Task: estimate the PBEsol result for TiTaRu2 (space group Cmcm, No. 63) (remark: without LO-TO splitting).
Answer: highest-frequency Γ mode without LO–TO splitting 251 cm^-1